Q: What does DFT-PBEsol give for a Hf_B center in cubic boron phosphide (q = +1, with off-site relaxation of the hafnium atom) (remark: from a small supercell, whose images affect the defect strongly)?
A: The hafnium–phosphorus separation (3 closest P atoms neighbouring Hf or its initial position) is 2.32 Å, the Hf–P stretching force constant for the 3 nearest P atoms among the neighbors of Hf and of its initial site is 17.5 eV/Å², the hafnium–boron separation (3 closest B atoms neighbouring Hf or its initial position) is 2.54 Å, the Hf–B stretching force constant for the 3 nearest B atoms among the neighbors of Hf and of its initial site is 2.9 eV/Å², the d(Hf–P) for the 4th closest P atom among the neighbours of Hf and of its initial site is 2.72 Å and the longitudinal spring constant between hafnium and its 4th nearest phosphorus atom among the neighbors of its relaxed and initial positions is 3.9 eV/Å².